Computed values

- amorphous InGaZnO4 of low density (5.24 g/cm³), Zn atom (bonded to 4 O at 1.94 to 2.06 Å) (the lower in coupling of 2 such), defect-free, quenched sample 4: DFT (r2SCAN) (remark: such values missed their lab check; a learned potential made the glass) ⁶⁷Zn quadrupole coupling C_Q (eQV_zz/h) 12.0 MHz, electric field gradient asymmetry parameter 0.56